crystal; theory; remark; thermochemical threshold energy at 0 K [eV]
gas-phase dissociative ionization e⁻ + BaMe → Ba + CH3⁺ + 2 e⁻; ωB97M-V//ωB97X-D3(BJ); not checked against measurements; 11.44
gas-phase ion-pair formation e⁻ + ZnEtBr → ZnBr⁻ + C2H5⁺ + e⁻; ωB97M-V//ωB97X-D3(BJ); not checked against measurements; 8.66
the gas-phase dissociative ionization e⁻ + CF2Cl2 → CFCl2 + F⁺ + 2 e⁻; B2GP-PLYP-D3(BJ)//ωB97X-D3(BJ); this method's mean absolute error is over its lab check's limit; 22.15
gas-phase dissociative ionization e⁻ + SiMe3(NEtMe) → SiMe2(NEtMe)⁺ + CH3 + 2 e⁻; r2SCAN-D4//ωB97X-D3(BJ); not checked against measurements; 8.98